Computed values

* trigonal RbNiRhBr₆ (space group P312): r2SCAN+U+rVV10 Ni local moment 1.64 μB, Br local moment 0.04 μB
* tetragonal TiPd₂Zn (space group I4/mmm): r²SCAN average net Bader charge per Ti atom 1.49 e, average net Bader charge per Pd atom -0.81 e, average net Bader charge per Zn atom 0.13 e
* rhombohedral Nb₃Cr (space group R-3m): r²SCAN E_form 0.1 eV/atom
* monoclinic Sc₄Ni₂In₅ (space group P2/m): r²SCAN (remark: metallic, and in good metals electrons carry most of the heat) electronic thermal conductivity κ_e at 300 K estimated using the Wiedemann-Franz law 23 W m⁻¹ K⁻¹, Pugh's ductility index (B/G) 1.77, longitudinal wave velocity 4.62 km s⁻¹, transverse sound velocity 2.62 km s⁻¹, average speed of sound 2.91 km s⁻¹, Debye temp. 318 K, minimum lattice thermal conductivity 0.74 W m⁻¹ K⁻¹
* CaRhIrGa2 (space group P4/nmm): r²SCAN spectral width of the indefinite-permittivity range 0.00 eV, mean ε2 over 800–2500 nm (interband only, no Drude term) 38
* tetragonal AgMnOTe (space group P4/nmm): r²SCAN abs(m_spin) on Mn (SOC) 3.74 μB
* BaEr2Se4 (space group Pnma): r2SCAN+rVV10 (remark: 4f levels left out) energy above hull (E_hull) 0.0 meV per atom, mass density 6.68 g cm⁻³; vs observed: density 6.48 g/cm³ (CaFe2O4 type, pycnometric)
* monoclinic Li₃YBi₂S₆ (space group C2/m): HSE06 calculated minimum direct band gap 2.89 eV, calculated band gap in the presence of spin-orbit coupling 1.98 eV, calculated direct band gap with SOC 2.36 eV